| Formula | Space group | Functional | Remark | Result |
|---|---|---|---|---|
| Sb<sub>2</sub>AsS<sub>2</sub> | C2/m | r²SCAN+rVV10 | - | electron band mass 0.22 m0 |
| pyrite-type CdSe2 | Pa-3 | r²SCAN | - | ε<sub>∞</sub> 8.91 |
| ice XI (H<sub>2</sub>O) | - | r²SCAN | - | net magnetic moment μ 0.0 Bohr magnetons per atom |
| Dy<sub>4</sub>MgO<sub>4</sub>Cl<sub>6</sub> | R-3m | r²SCAN+rVV10 | 4f moments left out | net magnetic moment μ 0.0 Bohr magnetons per atom |
| K<sub>2</sub>CaSiTe<sub>4</sub> | I-42m | DD-r²SCANH with spin-orbit coupling | - | minimum direct energy gap less the fundamental gap with the dielectric-dependent hybrid DD-r²SCANH 0.00 eV |
| CaIn<sub>5</sub>Sn<sub>2</sub> | P4/mmm | r²SCAN | - | ΔE<sub>f</sub> -0.2 eV/atom |
| CsAuSe | Cmcm | r²SCAN, of the electrons alone, at long wavelengths | - | optical index n 2.070; double refraction 0.485 |
| Ra5Ba | Cmmm | PBEsol | - | logarithmic average phonon frequency ω<sub>log</sub> 3.8 meV; λ<sub>ep</sub>⟨(ħω)²⟩ 6 meV² |
| Ba2ZnN2 | I4/mmm | r²SCAN+rVV10 | - | shear modulus 25 GPa; elastic modulus 67 GPa |
| hexagonal LiCdBO<sub>3</sub> | - | r²SCAN | - | ε<sub>∞</sub> 3.15; lowest zone-center optical phonon frequency 49 1/cm; highest zone-centre vibrational frequency including the LO shift 1359 1/cm |
| InSn<sub>3</sub>Te<sub>4</sub> | Pm-3m | PBE | - | ΔE<sub>f</sub> -0.3 eV/atom |
| YPO4 | I41/a | DD-r²SCANH with spin-orbit coupling | - | minimum direct energy gap less the fundamental gap with the dielectric-dependent hybrid DD-r²SCANH 0.05 eV |
| ZrVO<sub>3</sub>(PO<sub>4</sub>) | P2<sub>1</sub>3 | r²SCAN | - | ε<sub>∞</sub> 3.30; wavenumber of the softest optical phonon 51 1/cm; highest zone-centre vibrational frequency including the LO shift 1212 1/cm; largest principal refractive index 1.82; maximum principal value of the zirconium Born effective charge tensor 6.83 e |
| Rh<sub>2</sub>O<sub>3</sub> | R-3c | r²SCAN | - | mean κ<sub>lat</sub> at 300 K with no phonon–isotope scattering (r2SCAN phonon BTE) 66.63 W/(m·K); four-phonon (4ph) share of scattering among the phonons responsible for heat transport at 300 K from the Peierls–Boltzmann equation in r2SCAN 2 % |
| CsAuO | Cmcm | r²SCAN+rVV10 | - | ΔE<sub>f</sub> -0.9 eV/atom |
| NaInS<sub>2</sub> | R-3m | a calculation of effective masses (r²SCAN on HSE06's structure, without spin-orbit coupling) | - | minimum eigenvalue of the hole effective-mass tensor 0.67 m0; m<sub>h</sub>* along the heaviest direction 6.08 m0; energy separation between the highest and second-highest valence bands at the VBM k-point 0.65 eV; r2SCAN minimum direct CB1–CB2 splitting near the CBM 2.50 eV; minimum splitting between the top two valence bands near the VBM 0.00 eV |